Crystal & Space group & System & Method & Remark & E$_f$ [eV] \\
\hline
BaSi$_2$ & #191 & Si$_{\mathrm{i}}^{×}$, 36-atom supercell, Ba-rich conditions & r2SCAN+D3(BJ) & doubtful: it includes the strain energy of another functional's geometry & 4.89 \\
PtNiSi2 & Pmc21 & neutral Pt interstitial, 32-atom cell, from the pure elements & r2SCAN+rVV10 & - & 0.51 \\
InAlBN$_3$ & #8 & Al$_{\mathrm{In}}^{×}$ (site 2 of 2), 36-atom host supercell, chemical potentials taken from the elemental phases & PBEsol+D3(BJ) & doubtful: it includes the strain energy of another functional's geometry & -2.85 \\
Ti$_3$CoNi$_4$Si$_4$ & #6 & V$_{\mathrm{Ni}}^{×}$ (site 2 of 4), 24-atom host supercell, chemical potentials taken from the elemental phases & DFT (r2SCAN) & doubtful: it includes the strain energy of another functional's geometry & 2.37 \\
ordered PbS$_{0.5}$Se$_{0.5}$ & #166 & S$_{\mathrm{Se}}^{×}$, 28-atom host supercell, chemical potentials taken from the elemental phases & DFT (PBE) & doubtful & 0.07 \\
wurtzite MgO & #186 & Mg$_{\mathrm{i}}^{×}$, 36-atom supercell, O-rich conditions & DFT (PBEsol) & - & 9.88 \\
ordered InSb$_{0.75}$As$_{0.25}$ & #215 & As$_{\mathrm{In}}^{×}$, 32-atom host supercell, chemical potentials taken from the elemental phases & DFT (PBE) & - & 1.20 \\
AuIn$_2$Sb$_2$ & #2 & Au$_{\mathrm{In}}^{×}$, 30-atom host supercell, chemical potentials taken from the elemental phases & PET-MAD-S 1.6 (machine-learned potential) & - & 0.18 \\
rutile (TiO$_2$) & - & V$_{\mathrm{O}}^{×}$, -1% biaxial (001) strain, 48-atom supercell, O-rich conditions & MACE-MPA-0 (machine-learned potential) & - & 3.99 \\
Ge2SiN4 & Imma & neutral Ge vacancy (4-fold site), 28-atom cell, from the pure elements & DFT (PBEsol) & - & 7.77 \\
NaAg2 & Fd-3m & neutral Ag vacancy, 24-atom cell, Ag-rich & DFT (PBE) & - & 0.71 \\
willemite-II Si$_3$N$_4$ & - & V$_{\mathrm{Si}}^{×}$, 28-atom supercell, Si-rich conditions & PET-OMat-S+D3(BJ) (machine-learned potential) & - & 10.56 \\
ordered SnS$_{1.25}$Se$_{0.75}$ & #156 & Sn$_{\mathrm{Se}}^{×}$ (site 3 of 3), 36-atom host supercell, chemical potentials taken from the elemental phases & MACE-MPA-0+D3(BJ) (machine-learned potential) & - & 0.79 \\
CdPbSSe & #160 & V$_{\mathrm{S}}^{×}$, 28-atom host supercell, chemical potentials taken from the elemental phases & DFT (PBE) & doubtful: it includes the strain energy of another functional's geometry & 1.91 \\
Li$_2$NiIn & #216 & In$_{\mathrm{Li}}^{×}$ (next to 4 In and 4 Li), 32-atom host supercell, chemical potentials taken from the elemental phases & DFT (PBEsol) & - & 0.45 \\
2H-SiC & #186 & V$_{\mathrm{C}}^{×}$, +1.5% biaxial (0001) strain, 36-atom supercell, C-rich conditions & DFT (r2SCAN) & doubtful: it includes the strain energy of another functional's geometry & 5.42 \\
ZnSnN$_2$ & #187 & H$_{\mathrm{i}}^{×}$, 32-atom host supercell, chemical potentials taken from the elemental phases & DFT (PBEsol) & - & -0.50 \\
Mg3Zn5O8 & Imm2 & neutral Zn-on-Mg antisite (site 2 of 3), 32-atom cell, from the pure elements & DFT (PBE) & - & 2.47 \\
ordered SnSe$_{0.5}$S$_{1.5}$ & - & V$_{\mathrm{Se}}^{×}$ in a sheet, 36-atom host supercell, chemical potentials taken from the elemental phases & PET-OMat-S (machine-learned potential) & doubtful: the cell's symmetry or starting geometry may have kept it from a lower structure & 1.80 \\
WSTe & #187 & Te$_{\mathrm{W}}^{×}$ (next to 6 S), 24-atom host supercell, chemical potentials taken from the elemental phases & DFT (LDA) & doubtful: it includes the strain energy of another functional's geometry & 4.43 \\
ordered In$_{0.75}$Ga$_{0.25}$Se$_{0.5}$S$_{0.5}$ & #160 & In$_{\mathrm{Ga}}^{×}$, +2.4% biaxial strain in the (0001) plane of the ordered structure, 32-atom supercell, referenced to the pure elements & DFT (LDA) & doubtful: it includes the strain energy of another functional's geometry & -0.27 \\
TbAl$_4$ & #74 & V$_{\mathrm{Al}}^{×}$ (6-fold site), 30-atom supercell, Al-rich conditions & DFT (PBEsol) & - & 1.60 \\
NbCu$_2$ & #227 & V$_{\mathrm{Nb}}^{×}$, 24-atom supercell, Cu-rich conditions & DFT (PBEsol) & - & 2.05 \\
ordered Zr$_{0.5}$Hf$_{0.5}$SSe & #164 & S$_{\mathrm{Se}}^{×}$, 24-atom host supercell, chemical potentials taken from the elemental phases & PBE+D3(BJ) & - & -0.57 \\